Computed values

1. BaZrSe3 (C2/m), no spin: r2SCANh heat of formation -1.95 eV/atom
2. CdAlSiAs$_3$ (I-42d, #122): HSE magnetic moment per atom 0.00 μB/atom